DFT results

Ge5Sb58S37 glass (at.%) was studied in r2SCAN+rVV10 (remark: a learned potential made the glass), where its mass density ρm equals 4.918 g/cm3, its elastic modulus (E) equals 25.5 GPa, its mean number of nearest neighbours equals 2.77, its mean bond length equals 2.655 angstrom and its ΔE_form equals -0.0615 eV atom⁻¹.
Sb7Se93 glass (at.%) was studied in r2SCAN+rVV10 (remark: a learned potential made the glass), where its elastic modulus (E) equals 11.9 GPa, its mean number of nearest neighbours equals 2.09 and its ΔE_form equals 0.0575 eV atom⁻¹.
amorphous Ge7Se73S20 was studied in r2SCAN with HSE06's shift (remark: a learned potential made the glass; this method failed a lab check: Tauc gap, between like materials), where its calculated Tauc band gap equals 1.61 eV.
(HfO2)0.765(Al2O3)0.198(Nb2O5)0.037 glass was studied in r2SCAN with HSE06's shift (remark: a learned potential made the glass), where its calculated Tauc band gap equals 4.64 eV and its n(633 nm) equals 1.995.
(HfO2)0.663(SiO2)0.301(Al2O3)0.036 glass was studied in r2SCAN+rVV10 (remark: a learned potential made the glass), where its mass density ρm equals 7.043 g/cm3, its elastic modulus (E) equals 132 GPa, its average coordination number of the cations equals 5.53, its mean bond length equals 1.987 angstrom and its ΔE_form equals -3.45 eV atom⁻¹.
(HfO2)0.571(TiO2)0.37(Y2O3)0.058 glass was studied in r2SCAN with HSE06's shift (remark: a learned potential made the glass), where its calculated Tauc band gap equals 4.32 eV and its n(633 nm) equals 2.184.
Within r2SCAN+rVV10, Si0.92Al0.08O0.86N0.73 glass (remark: a learned potential made the glass) is found to have a mass density ρm of 2.772 g/cm3, an elastic modulus (E) of 165 GPa, an average coordination number of the cations of 4.02, a mean bond length of 1.700 angstrom and a ΔE_form of -2.01 eV atom⁻¹.
Within r2SCAN meta-GGA, (SiO2)0.684(Al2O3)0.184(P2O5)0.132 glass (remark: a learned potential made the glass) is found to have a static k value of 4.25.
Within r2SCAN+rVV10, (SiO2)0.588(MgO)0.282(P2O5)0.13 glass (remark: a learned potential made the glass) is found to have a mass density ρm of 2.425 g/cm3, an elastic modulus (E) of 63.5 GPa, an average coordination number of the cations of 4.14, a mean bond length of 1.708 angstrom and a ΔE_form of -2.82 eV atom⁻¹.
Si0.7B0.16Mg0.14O0.41N0.91 glass was studied in r2SCAN+rVV10 (remark: a learned potential made the glass), where its mass density ρm equals 2.767 g/cm3, its elastic modulus (E) equals 170 GPa, its average coordination number of the cations equals 3.91, its mean bond length equals 1.743 angstrom and its ΔE_form equals -1.56 eV atom⁻¹.
Si0.77Y0.18Ca0.05O0.87N0.66 glass was studied in r2SCAN with HSE06's shift (remark: a learned potential made the glass), where its calculated Tauc band gap equals 4.73 eV and its n(633 nm) equals 1.815.
Within r2SCAN meta-GGA, ZnO–In2O3 glass (79.5 mol% ZnO, 20.5 mol% In2O3) (remark: a learned potential made the glass) is found to have a static k value of 13.5.
Ge12Sb26Se25S37 glass (at.%) was studied in r2SCAN+rVV10 (remark: a learned potential made the glass), where its mass density ρm equals 4.144 g/cm3, its elastic modulus (E) equals 17.4 GPa, its mean number of nearest neighbours equals 2.54, its mean bond length equals 2.454 angstrom and its ΔE_form equals -0.229 eV atom⁻¹.
Within r2SCAN with HSE06's shift, Ge29Te23Se48 glass (at.%) (remark: a learned potential made the glass; this method failed a lab check: Tauc gap, between like materials) is found to have a calculated Tauc band gap of 1.14 eV.
amorphous Zr43Si29Y28 oxide was studied in r2SCAN+rVV10 (remark: a learned potential made the glass), where its mass density ρm equals 4.534 g/cm3, its elastic modulus (E) equals 112 GPa, its average coordination number of the cations equals 5.78, its mean bond length equals 2.092 angstrom and its ΔE_form equals -3.51 eV atom⁻¹.
Within r2SCAN meta-GGA, Fe57W8B35 glass (at.%) (remark: a learned potential made the glass) is found to have a mass density ρm of 8.539 g/cm3, a mean number of nearest neighbours of 11.9, a mean bond length of 2.413 angstrom and a ΔE_form of 0.000550 eV atom⁻¹.
Fe58Hf8B34 glass (at.%) was studied in r2SCAN meta-GGA (remark: a learned potential made the glass), where its mass density ρm equals 8.165 g/cm3, its mean number of nearest neighbours equals 11.6, its mean bond length equals 2.431 angstrom and its ΔE_form equals -0.0999 eV atom⁻¹.
Within r2SCAN with HSE06's shift, (Ga2O3)0.709(ZrO2)0.291 glass (remark: a learned potential made the glass) is found to have a n(633 nm) of 1.937.
(B2O3)0.425(Al2O3)0.242(SiO2)0.333 glass was studied in r2SCAN with HSE06's shift (remark: a learned potential made the glass), where its calculated Tauc band gap equals 7.08 eV and its n(633 nm) equals 1.514.
(HfO2)0.659(Al2O3)0.136(SrO)0.205 glass was studied in r2SCAN+rVV10 (remark: a learned potential made the glass), where its mass density ρm equals 7.184 g/cm3, its elastic modulus (E) equals 122 GPa, its average coordination number of the cations equals 5.99, its mean bond length equals 2.163 angstrom and its ΔE_form equals -3.56 eV atom⁻¹.
Within r2SCAN meta-GGA, SnO2–In2O3–ZnO glass (51.8 mol% SnO2, 17.6 mol% In2O3, 30.6 mol% ZnO) (remark: a learned potential made the glass) is found to have a static k value of 14.4.
(Nb2O5)0.339(Ta2O5)0.236(TiO2)0.425 glass was studied in r2SCAN meta-GGA (remark: a learned potential made the glass), where its static k value equals 22.4.
Zr0.51Si0.49O1.15N0.57 glass was studied in r2SCAN meta-GGA (remark: a learned potential made the glass), where its static k value equals 15.2.
TiO2–TeO2 glass (22 mol% TiO2, 78 mol% TeO2) was studied in r2SCAN meta-GGA (remark: a learned potential made the glass), where its static k value equals 26.0.